Simulation summary

aqueous conversion of [AsO2(HO2)2(OH)]²⁻ (trigonal bipyramidal, singlet, ligand bound by 2 O, protonated at O ×2) to [AsO2(HO2)(O2)]²⁻ (tetrahedral, singlet, ligand bound by 2 O, protonated at O), balanced by liquid water; ligand, in any protonation state: peroxide | r2SCAN-D4/SMD//B3LYP-D4 with no outer waters (remark: not checked against measurements) | standard Gibbs free energy change at 25 °C 4.4 kJ/mol
initially bare Si(100), with buckled dimers (p(2×2)), then modified (added HF: 6.8 per nm²), recoil ejection of SiF3 from the surface, kick along the outward normal to the group SiF3 as a whole, which has 1 Si-Si bond to the surface and whose Si lies 1.17 Å below the highest atom, 1.18 nm² cell at 0 K | DFT (r2SCAN) (remark: this method missed its lab check on differences between elements' cohesive energies) | ΔE for removal of neutral SiF3 to infinity (all atoms frozen) 3.10 eV
Langmuir–Hinshelwood reaction O* + H2O* → 2 OH* on Co(0001) | optB88-vdW//rev-vdW-DF2 (remark: the same calculation in rev-vdW-DF2 missed its lab check; a lower minimum lies just before the saddle) | barrier height from the separately adsorbed reactants 0.28 eV
alpha-Al2O3 (space group R-3c), Ca migration by the interstitial mechanism, path: the lowest for long-range travel, charge +2 | hybrid DFT (HSE06) (remark: not checked against measurements) | migration energy 3.33 eV | activation volume for migration (positive when the barrier increases with pressure) 7.2 Å^3 | rate of change of the diffusion barrier with equibiaxial tensile strain in the (001) plane 300 meV/% | lower limit over orientations of the slope of hopping barrier versus tensile strain, uniaxial loading along [100] 79 meV/% | maximum strain derivative of the migration barrier over orientations, uniaxial stress along [100] (tensile strain positive) 119 meV/%
orthorhombic Hf0.5Zr0.5O2 sandwiched between two TiN(111) electrodes with 5.6 extra O/nm², O atom (bonded to 3 Ti at 2.09 to 2.40 Å and 2 Zr at 2.21 to 2.28 Å; 1.4 Å outside the electrode's outer plane that the polarization points away from) in a stack | DFT (r2SCAN) (remark: one small model of the interface; the oxide has a head-to-head domain wall) | O Bader charge (ground state) -1.41 e
amorphous 3:1:2 indium-gallium-zinc oxide, O atom (bonded to 3 In and 1 Zn at 2.01 to 2.31 Å), defect-free, quenched sample 1 | LAK on r2SCAN geometries (remark: such values missed their lab check; a learned potential made the glass) | ¹⁷O quadrupole coupling constant (C_Q) -2.34 MHz
substrate-free Hf0.5Zr0.5O2 film 8 cation layers thick, cut parallel to the (-101) plane of the monoclinic P21/c crystal, Hf and Zr in alternate planes, with 3 H2O taken up on each face per 35 Å² cell | one-shot HSE06 on r2SCAN+rVV10 orbitals and geometries (remark: not checked against measurements) | energy with respect to the bulk monoclinic (P21/c) phase and isolated H2O at 0 K -55.7 meV per cation
bare monoclinic HfO2(-111), surface Hf atom (bonded to 6 O, and to N of the adsorbate; 1.3 Å below the adsorbate-free surface's top heavy atom; one of 2 alike) beside the adsorbed product of the step SiMe3(NMe2) → SiMe3* + NMe2*, coverage 0.76 per nm² | HSE06 ΔSCF on r2SCAN+rVV10 geometries (remark: its lab check passed, but had no case like this; its calibration, in a metal, may not carry over; the product may have lower forms; less sure for a transition metal in a compound) | E_B(Hf 4f7/2) (adsorbate-free surface E_vac = 0, calibrated to one experimental line) 21.45 eV
vacuum-separated HfO2 (001) slab containing 6 cation planes and constructed from the non-centrosymmetric orthorhombic structure (space group Pca2_1), polar axis c, 1×2 cell, with 2 × (OH⁻ added on the positive face and H⁺ added on the negative face), doped with 1 Ce for Hf per 52 Å² cell, dopants in the outermost cation layer at the polarization's negative face | LDA on r2SCAN+rVV10 geometries (remark: not checked against measurements; sensitive to the arrangement of H) | dopant-induced shift in the vacuum-level step ΔE_vac (P+ surface minus P− surface) -0.53 eV
C (space group Fd-3m), point defect Ce_C, neutral, 1e20 defects/cm³ | r2SCAN + T-matrix and Boltzmann transport (remark: this method missed its lab check) | k_L (T = 300 K, boundary scattering length 20 nm) 58.9 W/(m·K) | k_L (T = 300 K, boundary scattering length 100 nm) 150 W/(m·K) | k_L (T = 300 K, boundary scattering length 1000 nm) 265 W/(m·K)
Ag_Al in Al3Ta(110) (Al-terminated, top-plane site) | rev-vdW-DF2 | h_Ag above the clean-surface top atomic plane 0.14 Å | Ag displacement from the ideal lattice site 0.14 Å | nearest Ag–Al separation 2.68 Å | nearest Ag–Ta separation 2.96 Å | net Bader charge of Ag -0.93 e | maximum host-atom displacement 0.07 Å
quartz (SiO2) (space group P3_221), point defect Nb_Si, charge 0, spin 1/2, about C2 symmetry, nucleus: O with 2 Si at 1.62 Å, 3.49 Å from the atom with the most spin, mean of 2 alike | hybrid DFT (HSE06) | oxygen-17 hyperfine interaction tensor eigenvalue closest to zero -1.53 MHz | intermediate-magnitude principal value of the ¹⁷O hyperfine tensor -1.56 MHz | ¹⁷O principal hyperfine coupling constant (largest in magnitude) -2.64 MHz | core spin-polarisation contribution to A_iso(¹⁷O) 0.08 MHz
SiCl3CH3 on the (0001) surface of ruthenium | rev-vdW-DF2 | change in zero-point energy upon adsorption 0 eV | net QTAIM charge on the adsorbate 0.00 e | adsorbate-induced work function change, one adsorbate per 1.02 nm² -0.94 eV | wavenumber of the stiffest harmonic adsorbate mode 3034 cm⁻¹
reaction Ni(EtCp)2* → Ni(cyclo[C(CHCH3)CHCHCHCH])(EtCp)* + H* on Al/Ni-terminated NiAl(110) | rev-vdW-DF2 (remark: this method puts whole depositions too far uphill) | reaction energy at infinite separation of the adsorbed species -0.38 eV
the reaction BN* → B* + N* on Si-terminated NbSi2(10-12) | rev-vdW-DF2 (remark: this method missed its lab check; the surface itself rearranges) | activation barrier relative to the adsorbed reactant 0.94 eV
thermal ALD of CuAl2 on Al-terminated θ-CuAl2(001) from [Cu(Me-amd)]2, then AlI3, then H2, doses: 10 Pa for 2 s then 100 Pa for 10 s then 100 Pa for 10 s, with 5 s purges, Me-amd: N,N'-dimethylacetamidinate | a mean-field microkinetic model on rev-vdW-DF2 (worse than guessing on published processes) (remark: this model missed its lab check; growth from the precursor alone may be false; the precursor already loosens a ligand as it lands; the model has no sink for the precursor's carbon, so any that stays limits growth; saturation is unsure, as dense layers rebuild the surface; no growth of CuAl2; that may be false, as this functional puts deposition too far uphill) | net per-cycle Al growth at 400 °C 0.00 atoms/nm² | net per-cycle Cu growth at 400 °C 0.00 atoms/nm²
an isolated pair of neutral Pd and Te atoms, lowest electronic state found, the interaction energy over the bare nuclei's repulsion | scalar-relativistic r2SCAN (remark: not checked against measurements) | φ(r = 0.35 Å) 0.0915 | φ(r = 0.4 Å) 0.0723 | φ(r = 0.45 Å) 0.0589 | φ(r = 0.5 Å) 0.0487 | φ(r = 0.6 Å) 0.0333 | φ(r = 0.7 Å) 0.0224
amorphous InZnO_x (In/Zn = 1/3), O atom (bonded to 1 In and 3 Zn at 1.94 to 2.24 Å), defect-free, quenched sample 3 | LAK on r2SCAN geometries (remark: such values missed their lab check; a learned potential made the glass) | ¹⁷O quadrupole coupling constant (C_Q) -1.52 MHz
wurtzite-structure AlN containing 8.33 at.% lithium and 8.33 at.% phosphorus relative to total cations, stress-free, one quasi-random Al40Li4P4N48 cell | r2SCAN+rVV10 (remark: not checked against measurements) | lattice parameter a 3.100 Å | c lattice parameter 4.953 Å
cyclo[C(CH3)(SiH3)CHCHCHCH] adsorbed on Sc/Si-terminated ScSi(010) (axes c < a < b) | optB88-vdW//rev-vdW-DF2 (remark: the same calculation in rev-vdW-DF2 missed its lab check; the program warned about an electronic state) | adsorption energy E_ads (negative = bound) -2.18 eV | formation energy (gas-phase references: CH4, SiH4, H2) 4.40 eV
bond scission in SiF4* giving SiF3* + F* on Si-terminated tetragonal MoSi2(112) after adsorption of an additional 7.3 Si atoms nm⁻², 1.24 nm² cell | harmonic transition-state theory on RPBE//rev-vdW-DF2 (remark: the search may have missed a lower arrangement of the layer; the reactant is unbound in this method, so this means little) | log10(k_1/s⁻¹), forward step, T = 200 °C 1.6 | log10(k_1/s⁻¹), forward step, T = 300 °C 3.3 | log10(k_1/s⁻¹), forward step, T = 400 °C 4.5
the gas-phase dissociative electron attachment e⁻ + TiF2(NH3) → TiF(NH3) + F⁻ | PBE0-D3(BJ)//ωB97X-D3(BJ) (remark: not checked against measurements; a ground state's spin is unsure) | thermochemical reaction threshold ΔE(0 K) 3.29 eV
a-In-Ga-Zn-O (In:Ga:Zn = 3:1:1) containing an O_i defect, at a site where it rests at charge 0 as a peroxide ion, with O bonded to In at 2.16 Å, In at 2.19 Å, and O bonded to In at 2.16 Å, In at 2.19 Å, Zn at 2.48 Å | DD-PBE0 (remark: a learned potential made the glass; not checked against measurements, and a related check on crystals missed; a single hole may be bound too weakly; one site in one model) | effective Hubbard correlation energy U of the defect -0.15 eV
cubic zinc-blende GaN with 25% of the cations substituted by In, stress-free, one quasi-random Ga36In12N48 cell | DFT-LDA (remark: not checked against measurements) | lattice parameter a 4.575 Å
one iridium atom on an unsupported 1H-phase WS2 monolayer with one sulfur vacancy on the upper side | HSE06+rVV10 on r2SCAN+rVV10 geometries (remark: not checked against measurements; from below, a trap on the path costs more to leave) | E_a for penetration of the sheet from above, from the landing site 5.22 eV | permeation barrier through the sheet from the lower side, relative to the adsorption site where the atom lands 2.49 eV
otherwise H-covered Ge(110), band of the Ge-H stretch of GeH bonded to three Ge (2 modes per cell) at the reacting site after the step SiH4(g) → SiH3* + H* (at two bonded surface atoms (bare Ge and bare Ge)), 1.4 nm² cell | r2SCAN+rVV10 (remark: the product may have lower forms) | harmonic freq. (intensity-weighted avg.) 2043 cm⁻¹ | 0→1 transition wavenumber (Morse oscillator estimate) 1962 cm⁻¹ | harmonic frequency of the deuterated isotopologue (D replacing H) 1455 cm⁻¹
amorphous CaMgSi2O6, reaction Si-O + H2O → Si-OH + H-O of one molecule with one Si-O bond, at one 1.59 Å bond picked as typical, with the attacked Si bonded to 4 O, and the leaving O to 1 Si and 2 Ca at angles of 129° and 130° to the bond, in the product | r2SCAN+rVV10 (remark: a learned potential made the glass; other bonds change too; the attacked bond doesn't fully break) | distance between the attacked Si and the leaving O 1.71 Å | internuclear distance r between the attacked silicon and the oxygen of the attacking molecule 1.79 Å | O–H distance (O from the molecule, H the transferred atom) 2.46 Å | distance between the leaving O and the transferred H 0.99 Å
sinoite (Si2N2O), point defect B_Si, charge -1, atom: Si with 1 O at 1.63 Å and 3 N at 1.71 to 1.74 Å, 2.8 Å from the defect | HSE06 ΔSCF on r2SCAN geometries (remark: such values missed their lab check; the frozen core may make Si's shifts 10 to 20% too large) | E_B(Si 2p) − E_B(Si 2p, perfect crystal) -0.89 eV
TiC (space group Fm-3m), silver diffusing by the vacancy mechanism, on Ti's site, paired with a vacancy of Ti, rich limits set by the pure elements or spontaneous vacancies, ignoring other compounds | DFT (r2SCAN) (remark: this method missed its lab check; a lower path may be missing; diffusion in real samples may be far faster) | activation energy of diffusion with equilibrium vacancies, Ti-rich 8.86 eV | activation energy of diffusion with equilibrium vacancies, C-rich 8.06 eV
gas-phase reaction [RhCl(PF3)2]2 → 2 RhCl(PF3)2 | a collision-limit estimate on PBE0-D3(BJ) (remark: not checked against measurements) | log10 k_∞ (s⁻¹), upper bound, 200 °C -3.5 | log10 k_∞ (s⁻¹), upper bound, 300 °C 0.8 | log10 k_∞ (s⁻¹), upper bound, 400 °C 3.8
1L WSe2 covered by amorphous Al2O3, O atom (bonded to 3 Al at 1.76 to 1.87 Å; 1.2 Å into the amorphous Al2O3 from the interface) in a stack | PBEsol ΔSCF on HSE06+D3(BJ) geometries (remark: atoms' shifts narrowly missed their lab check; one small model of the interface) | O 1s binding energy shift relative to the average inside the amorphous Al2O3 0.05 eV | initial-state O 1s CLS (vs. a-Al2O3 interior average) 0.42 eV | ΔBE(O 1s) from final-state screening (vs. a-Al2O3 interior average) -0.37 eV
amorphous In-Ga-Zn oxide (In:Ga:Zn = 1:2:1), Ga atom (bonded to 4 O; 3.57 Å from the defect) at interstitial H (charge -1; as H on metal; nearest metals Zn at 1.5 Å, Ga at 2.1 Å, In at 3.3 Å, Zn at 3.4 Å and Ga at 3.5 Å) | LAK on r2SCAN geometries (remark: such values missed their lab check; a learned potential made the glass; usually not the lowest form at this charge; includes a lasting rearrangement of the glass) | ⁷¹Ga quadrupolar coupling constant C_Q -25.9 MHz